intermediate of the gas-phase ligand exchange Ru(MeCp)2 + AlH3 → RuH(MeCp) + AlH2(MeCp), singlet state, old and new bonds both present; ωB97X-D3(BJ); Al–C distance (bond formed in the reaction) 2.00 Å; Mayer bond index of the Al-C bond that the reaction creates 1.06
reactant adduct in the vapor-phase ligand-exchange step AlH(CH3)2 + SiH2I2 → AlH(CH3)I + SiH2ICH3, spin multiplicity 1; ωB97X-D3(BJ); Al-C internuclear distance for the bond broken in going from reactants to products 1.96 Å; MBO(Al–C) for the bond broken during the reaction 1.07; Si-I internuclear distance for the bond broken in going from reactants to products 2.44 Å; MBO(Si–I) for the bond broken during the reaction 1.06; Al–I distance (bond formed in the reaction) 2.88 Å; Mayer bond index of the Al-I bond that the reaction creates 0.29